According to HSE06 hybrid DFT, a Si atom (bonded to 1 O at 1.60 Å and 2 Si at 2.28 Å; 0.0 Å from the defect's centre; 1.7 Å into the Si from the interface) at a Si dangling bond (backed by two Si and one O) (charge +1; 1.7 Å into the Si from the interface) in a stack of Si(001)–SiO$_{2}$ interface (remark: one small model of the interface) has an IAO partial charge on Si in the ground state of 0.84 e.